When Ga₄PAsBiSb (space group Pm) is calculated with r2SCAN0 (remark: doubtful), the theoretical electronic band gap is 0.37 eV.
We ran HSE06 on CdZrSi₂O₇ (space group C2) and found that its theoretical electronic band gap is 5.47 eV.